Compound	Space group	Case	Functional	Volume [Å^3/atom]
Li-Mg compound Li7Mg	P-6m2	biaxially strained by +1.6% in the (0001) plane	MEAM (force field)	21.1